DFT results

| Compound | Symmetry | Case | Method | Remark | Result |
|---|---|---|---|---|---|
| alpha-quartz SiO2 | P3_221 | vanadium atom occupying a silicon lattice site, charge 0, spin 1/2, about C2 symmetry, nucleus: O with 2 Si at 1.61 Å, 3.59 Å from the atom with the most spin, mean of 2 alike | r²SCAN on HSE06 geometries | - | ¹⁷O nuclear quadrupole coupling e²Qq/h -5.15 MHz; site spin magnetisation (Voronoi-cell integration) 0.001 electrons |
| monoclinic HfO2 | - | nitrogen atom occupying an oxygen lattice site neighboring a nitrogen atom occupying an oxygen lattice site, charge +2, spin 1, on the O site with 3 Hf at a mean 2.08 Å and the O site with 3 Hf at a mean 2.08 Å, about C1 symmetry, nucleus: O with 4 Hf at 2.15 to 2.25 Å, 2.84 Å from the atom with the most spin | PBEsol on HSE06 geometries | the sign means little, as η is near 1 | ¹⁷O nuclear quadrupole coupling e²Qq/h -0.68 MHz |
| InGaZnO4 | P2/m | antimony atom occupying a gallium lattice site, Ga and Zn ordered in rows, charge +1, spin 1/2, about Cs symmetry, nucleus: O with 1 Ga at 1.91 Å, 2 Zn at 2.06 Å and 1 Sb at 2.15 Å, 2.15 Å from the atom with the most spin | r²SCAN on HSE06 geometries | this charge is never the stable one | ¹⁷O nuclear quadrupole coupling e²Qq/h -2.29 MHz; site spin magnetisation (Voronoi-cell integration) 0.068 electrons |
| corundum (Al2O3) | - | oxygen divacancy, charge +1, spin 1/2, about Ci symmetry, nucleus: O with 4 Al at 1.84 to 1.98 Å, 1.84 Å from the atom with the most spin, mean of 2 alike | r²SCAN on HSE06 geometries | - | ¹⁷O nuclear quadrupole coupling e²Qq/h 2.02 MHz; site spin magnetisation (Voronoi-cell integration) 0.015 electrons |
| beta-Ga2O3 | - | carbon atom occupying an oxygen lattice site, charge +1, spin 1/2, on the O site with 3 Ga at a mean 1.87 Å, about Cs symmetry, nucleus: O with 3 Ga at 1.84 to 1.96 Å, 3.2 Å from the atom with the most spin, mean of 2 alike | r²SCAN on HSE06 geometries | this charge is never the stable one | ¹⁷O nuclear quadrupole coupling e²Qq/h 5.17 MHz; site spin magnetisation (Voronoi-cell integration) 0.027 electrons |